{"formula": "wurtzite AlN", "sg": "P63mc", "case": "interstitial H next to interstitial N, charge -1, spin 1/2, about Cs symmetry, nucleus: Al with 4 N at 1.78 to 1.89 Å, 3.33 Å from the atom with the most spin", "xc": "HSE06", "remark": "this charge is never the stable one; the isotropic part lacks core polarization", "²⁷Al principal hyperfine constant Aii (smallest in magnitude) [MHz]": -0.40, "principal ²⁷Al hyperfine coupling of second-largest magnitude [MHz]": -6.06, "principal ²⁷Al hyperfine coupling of largest magnitude [MHz]": -6.39}
{"formula": "alpha-Al2O3", "sg": "R-3c", "case": "C on O's site next to N on O's site, charge 0, spin 1/2, about C1 symmetry, nucleus: Al with 5 O at 1.86 to 2.02 Å and 1 C at 1.94 Å, 1.94 Å from the atom with the most spin", "xc": "HSE06", "remark": "the isotropic part lacks core polarization", "²⁷Al principal hyperfine constant Aii (smallest in magnitude) [MHz]": -25.5, "principal ²⁷Al hyperfine coupling of second-largest magnitude [MHz]": -29.6, "principal ²⁷Al hyperfine coupling of largest magnitude [MHz]": -30.8}